Within DFT (r2SCAN), the (100) surface of SiTe2O8 in P-1 is found to have a VBM depth below vacuum of 6.5 eV. Within r2SCAN+rVV10, CuZr2Hf3ScTe2 in #38 is found to have an E_f of -0.6 eV/atom.